* Zn replacing Si at a (011) twin boundary in NiSi (MnP-type), solute coverage 1.51 atoms/nm²: DFT (PBEsol) (remark: not checked against measurements; the solute's site lies off the boundary plane) lowest segregation energy relative to the same kind of site in bulk NiSi (negative if bound) 0.09 eV